First-principles data

formula	space group	case	functional	remark	result
AuAl	P21/m	(011) top surface, current in that plane and perpendicular to [100], single crystal with fully diffuse surfaces	r2SCAN + a Boltzmann size-effect model	not checked against measurements; its bulk resistivity comes from a calculation that missed its lab check	resistivity of a 5 nm wide square wire at 295 K 27.5 μΩ-cm; resistivity of a 10 nm wide square wire at 295 K 18.6 μΩ-cm; resistivity of a 20 nm wide square wire at 295 K 14.0 μΩ-cm
LaOs₂Si₂	I4/mmm	grain-boundary-free, perfectly rough surfaces (p = 0), orientationally averaged	r2SCAN + a Boltzmann size-effect model	not checked against measurements; its bulk resistivity comes from a calculation that missed its lab check	resistivity of a 5 nm wide square wire at 295 K 59.8 μΩ-cm; resistivity of a 10 nm wide square wire at 295 K 40.3 μΩ-cm; resistivity of a 20 nm wide square wire at 295 K 30.5 μΩ-cm; resistivity of a 50 nm wide square wire at 295 K 25.0 μΩ-cm
eta2-CuAl	C2/m	(100) top surface, current in that plane and perpendicular to [010], single crystal with fully diffuse surfaces	r2SCAN + a Boltzmann size-effect model	not checked against measurements; its bulk resistivity comes from a calculation that missed its lab check	resistivity of a 5 nm wide square wire at 295 K 24.3 μΩ-cm; resistivity of a 10 nm wide square wire at 295 K 14.4 μΩ-cm; resistivity of a 20 nm wide square wire at 295 K 9.40 μΩ-cm
MnP-type NiSi	Pnma	(001) top surface, current in that plane and perpendicular to [010], single crystal with fully diffuse surfaces	r2SCAN + a Boltzmann size-effect model	not checked against measurements; its bulk resistivity comes from a calculation that missed its lab check	resistivity of a 5 nm wide square wire at 295 K 20.7 μΩ-cm; resistivity of a 10 nm wide square wire at 295 K 15.2 μΩ-cm; resistivity of a 20 nm wide square wire at 295 K 12.1 μΩ-cm